{"formula": "α-cristobalite SiO2(101) with 4.9 single silanols per nm²", "case": "reaction O-H* + Ge(OEt)4 → O-Ge(OEt)3* + EtOH (first ligand exchange), 1.63 nm² cell", "xc": "r2SCAN+rVV10", "length of the newly formed Ge–O bond in the product [angstrom]": 1.75}